Computed values

[r2SCAN+rVV10] K2ZnGeTe4 (I-42m, no. 121): computed smallest direct gap = 0.82 eV, computed E_g^SOC = 0.46 eV
[GW (G0W0 from r2SCAN)] Pb2ZrTiO6 (P4mm, no. 99): computed smallest direct gap = 4.29 eV, quasiparticle weight at the valence band maximum = 0.77, QP weight at the CBM = 0.83, computed E_g^SOC = 3.61 eV, computed min. direct gap (incl. SOC) = 3.98 eV
[HSE06] La2MgZrO6 (R-3, no. 148): computed smallest direct gap = 6.08 eV, computed E_g^SOC = 6.05 eV
[HSE06] Sr2YbOsO6 (P2_1/c, no. 14): computed smallest direct gap = 2.37 eV